Computed values

CoNiCuAl3 (space group C2), Ge substituting for Ni, 1 in 4; GGA-PBEsol; density of states within about 0.4 eV of the Fermi level 0.385 states/eV per atom